Simulation summary

With DFT (PBE), we obtain for monoclinic InCu7O4 (#12) (+1% strain applied along the [001] axis) an electron effective mass of 0.20 electron masses.
Calculations on RbFeTe2 (C2/c) (-1.5% biaxial strain in the (100) plane) with DFT (PBE) (remark: doubtful: the gap is so narrow that the bands may be inverted) yield an electron effective mass of 1.96 electron masses.
Calculations on monoclinic CdSnSi2O6 (#15) (biaxial ε∥ = -2.4%, (001) plane) with TPSS (remark: doubtful) yield an electron effective mass of 2.09 electron masses.
With DFT (PBEsol), we obtain for InGa3O6 (Cm) an electron effective mass of 0.21 electron masses.
With DFT (r2SCAN), we obtain for Pd3P2S8 (P-3m1) (-0.5% biaxial strain in the (0001) plane) an electron effective mass of 1.11 electron masses.
Calculations on tetragonal ordered Ge0.3Si0.7 (#119) with DFT (PBEsol) yield an electron effective mass of 0.27 electron masses.
Calculations on Al4P3Sb (Cm) with LAK (remark: doubtful) yield an electron effective mass of 0.36 electron masses.
Calculations on trigonal Tl2As2SnS6 (#147) with GLLB-SC yield an electron effective mass of 0.41 electron masses.
Calculations on theta-Al2O3 (#12) with DFT (PBEsol) yield an electron effective mass of 0.37 electron masses.
Calculations on SnSiO4 (Pc) (+1.5% biaxial strain in the (001) plane) with DFT (r2SCAN) yield an electron effective mass of 0.58 electron masses.
Calculations on monoclinic Li2TaNbO6 (#5) (-0.5% strain applied along the [001] axis) with DFT (PBEsol) yield an electron effective mass of 1.61 electron masses.
Calculations on monoclinic Cs2HfS3 (#11) with DFT (PBEsol) yield an electron effective mass of 0.70 electron masses.
Calculations on rhombohedral Li7NbO6 (#146) (biaxial ε∥ = +2%, (10-10) plane) with DFT (PBEsol) (remark: doubtful) yield an electron effective mass of 2.57 electron masses.
With DFT (PBE), we obtain for ScAlN2 (P3m1) an electron effective mass of 1.10 electron masses.
Calculations on a sheet of SnO2 (+1% uniaxial strain in its plane, at right angles to a shortest lattice vector) with DFT (PBEsol) yield an electron effective mass of 0.35 electron masses.
With DFT-LDA, we obtain for rhombohedral Li2AsTaO6 (#146) an electron effective mass of 0.94 electron masses.